DFT-PBE gives As2CaMg2 in P-3m1, trigonal (+1.6% biaxial strain in the (0001) plane, other dimensions held) a strain energy Es of 4.824 meV per atom and a direction-averaged in-plane stress σip (positive for tension) of 1.990 GPa. DFT (LDA) predicts that Cl3Zr in P6_3/mcm, hexagonal (+0.75% uniaxial strain along [1-100]) has a strain energy Es of 0.147 meV per atom and a uniaxial stress (tension positive) of 0.223 GPa. DFT (LDA) predicts that LiBSe2 in P3m1 (+3% biaxial strain in the (0001) plane, other dimensions held) has a strain energy Es of 13.24 meV per atom and a direction-averaged in-plane stress σip (positive for tension) of 3.919 GPa. PBE+D3(BJ) gives PtS4Sn in P3m1, trigonal (+1.6% biaxial strain in the (0001) plane, other dimensions held) a strain energy Es of 6.445 meV per atom and a direction-averaged in-plane stress σip (positive for tension) of 3.036 GPa.